DFT results

Compound  Space group  Theory  Energy of formation [eV per atom]
CuAuInAlTe4  I-4, no. 82  LDA  -0.23